Calculated properties

We ran DFT-PBEsol on a (11-20) slab of RuCo in #166 (3.9 Å film) (remark: not the ground state) and found that its workfunction is 4.48 eV. We ran vdW-DF2 on a (11-20) slab of TiCoNi2Al2 in #156 (6.2 Å film) and found that its workfunction is 4.35 eV. When a thin (010)-oriented layer of TaMo (about 9 Å thick ({110} on the underlying cubic axes), with Ti for the outermost Ta) is calculated with DFT-PBE, the workfunction is 4.43 eV. When the (010) surface of ZrTiSi4 in Amm2 (5.4 Å film) is calculated with DFT (LDA), the workfunction is 4.34 eV. When the (101) surface of RuNiSi4 in P4/mmm (15.9 Å film) is calculated with DFT-PBEsol, the workfunction is 5.06 eV. We ran DFT-PBEsol on a thin (110)-oriented layer of AlP (about 12 Å thick, with Sb for the outermost P) and found that its workfunction is 4.39 eV. We ran DFT-PBE on Cl_{Se} (6-fold site) in a sheet of Bi3Se4 (1 in 16) and found that its workfunction is 4.61 eV. When a (001) slab of Ta3GeSi5 in #5 (13.3 Å film) is calculated with DFT-PBEsol, the workfunction is 4.36 eV. We ran DFT-PBEsol on the (11-20) surface of CoCu in P-6m2 (6.1 Å film) and found that its workfunction is 4.59 eV. We ran DFT-PBE on a (100) slab of PtPdGeSi in #31 (5.4 Å film) and found that its workfunction is 4.61 eV. When Cd_{Bi} in a sheet of GeBi2Te4 (under +1% of biaxial strain in its plane, 1 in 8) is calculated with DFT-r2SCAN (remark: doubtful: the k-mesh, or the interpolation on it, may be too coarse), the workfunction is 5.55 eV. We ran HSE03 on a (10-10) slab of MgGeN2 in #166 (4.3 Å film) and found that its workfunction is 5.04 eV.